Computed values

When a Zn atom (bonded to 4 O; 3.61 Å from the defect) at an O vacancy (charge 0; the missing O was bonded to 2 Ga and 1 Zn; nearest metals Ga at 1.7 Å, Ga at 1.8 Å, Zn at 1.9 Å, Zn at 2.9 Å and Zn at 3.6 Å) in low-density a-InGaZnO₄ (ρ = 5.24 g/cm³) is calculated with HSE06 on r2SCAN geometries (remark: such values missed their lab check; a learned potential made the glass; the sign means little, as η is near 1), the zinc-67 quadrupolar coupling C_Q is 14.5 MHz.